Simulation summary

Ga<sub>2</sub>Al<sub>2</sub>GeO<sub>8</sub> (C2/m); DFT (r2SCAN); elastic constant C<sub>44</sub>: 84.3 GPa; elastic constant C<sub>55</sub>: 79.0 GPa; elastic constant C<sub>66</sub>: 111 GPa; elastic constant C<sub>15</sub>: -17.5 GPa; elastic constant C<sub>25</sub>: -8.3 GPa; elastic constant C<sub>35</sub>: -15.7 GPa